formula & symmetry & case & theory & remark & result \\
\hline
titanium tin sulfide TiSnS4 & P2/m, #10 & - & PET-MAD-S 1.6 (machine-learned potential) & doubtful: it includes the strain energy of another functional's geometry & ΔEf -0.98 eV/atom \\
indium gallium selenide InGa3Se4 & Cm, #8 & atomically thin sheet, 2-layer & HSE06@PBE & - & computed minimum vertical band gap 2.095 eV \\